DFT results

cubic Ru2Sb2O7 in Fd-3m
functional: r²SCAN
modulus of rigidity (G): 118 GPa
Young modulus: 290 GPa
Poisson's ratio ν: 0.23
calculated density: 7.24 g/cc
modulus of hydrostatic compression: 181 GPa
universal anisotropic index: 0.00

Au2Zn2Al in Cmc21
functional: r²SCAN
absorption cross section per unit volume of a small sphere in water from 400 to 700 nm: 13 μm²/μm³
absorption cross section per unit volume of a small sphere in water from 700 to 1350 nm: 3.1 μm²/μm³

tetragonal SnMg2LaSi in I4mm
functional: r²SCAN
modulus of rigidity (G): 31.7 GPa
Young modulus: 81.0 GPa
Poisson's ratio ν: 0.28
calculated density: 4.60 g/cc
modulus of hydrostatic compression: 60.3 GPa
universal anisotropic index: 0.22

tetragonal Ni9NbSi2 in P4/mmm
functional: r²SCAN
average volume of niobium atoms by Bader partitioning: 11.8 Å3
average volume of nickel atoms by Bader partitioning: 10.8 Å3
average volume of silicon atoms by Bader partitioning: 11.2 Å3